Simulation summary

compound	case	method	remark	result
polar orthorhombic (Pca21) ZrO2 with Ca on 3.12% of the cation sites and compensating vacancies on 1.56% of the O sites	(111) film at +2% biaxial strain, one quasi-random Zr31CaO63 cell	HSE06 on r2SCAN+rVV10 geometries	not checked against measurements	calculated band gap (counting any defect levels) 5.03 eV
fragmentation of gaseous ZrCl(OH)3 into ZrCl(OH)2 and OH⁻ upon electron capture	-	B2GP-PLYP-D3(BJ)//ωB97X-D3(BJ)	not checked against measurements	thermochemical threshold energy at 0 K 3.67 eV
Ag solutes at the symmetric Σ11 (113)[1-10] tilt boundary in fcc Cu	substituting for Cu, 1.18 solute atoms per nm²	r2SCAN + Landauer transport	this method missed its lab check on pure metals' clean boundaries; may not be converged	specific resistance added to the clean boundary's 0.0033 fΩ m²; specific resistance 0.0683 fΩ m²; mean electron reflection probability 7.19 %; Landauer conductance per area 1.052 ×10¹⁵ S/m²
MgO	Na atom occupying a Mg lattice site, in its lowest form at each charge	HSEsol	not checked against measurements	transition level above valence band (0/-1) 0.24 eV; pressure coefficient of the transition level's height above the valence band (0/-1) 1 meV/GPa; pressure coefficient of the transition level's depth below the conduction band (0/-1) 62 meV/GPa
NH4⁺-assisted Si–O cleavage by aqueous HF2⁻ in the Si(OSiH3)3-OH model of SiO2	3 further explicit waters, etchant at 1 mol/L, its parts already together, associative path	PBE0-D3(BJ)/SMD//B3LYP-D4	this method missed its lab check; the change with temperature is unreliable	log10 of the Eyring rate per bond in s⁻¹ (80 °C, 1 mol/L of preassociated etchant) 3.0
carbon dangling bond with three silicon back bonds near the interface between SiO2 and the polar surfaces of 4H-SiC	1.0 Å into the 4H-SiC from interface 2, the C face, (000-1), of 4H-SiC against SiO2, Fermi level at the VBM of 4H-SiC, against H2 molecules	HSE06	one site in one model; not checked against measurements	formation energy from the H-passivated site (charge +1) 2.38 eV; formation energy from the H-passivated site (charge 0) 2.19 eV; formation energy from the H-passivated site (charge -1) 3.95 eV
low-density amorphous InGaZnO4 (5.24 g/cm³)	O atom (bonded to 2 Ga and 1 Zn at 1.81 to 1.95 Å), defect-free, quenched sample 8	HSE06 on r2SCAN geometries	such values missed their lab check; a learned potential made the glass	quadrupole coupling C_Q of ¹⁷O 4.17 MHz
Al3Sc	B step (close-packed, with a triangular microfacet) on the (111) surface, L12 structure, unreconstructed, one layer high, from the vicinal (221) surface with terraces 8.3 Å wide, second lowest-energy edge termination in PBEsol at midway chemical potentials, whose least coordinated atom is Al with 7 neighbours, with 0.33 fewer Sc atoms per period than the crystal and its terraces would have	LDA on rescaled PBEsol geometries	the same calculation in r2SCAN+rVV10 missed its lab check	step formation energy per period (chemical potentials midway between the pure elements' limits) 593 meV; step formation energy per length (chemical potentials midway between the pure elements' limits) 103.8 meV/Å; step formation energy per period (Al-rich, at pure Al's chemical potential) 261 meV; step formation energy per period (Sc-rich, at pure Sc's chemical potential) 925 meV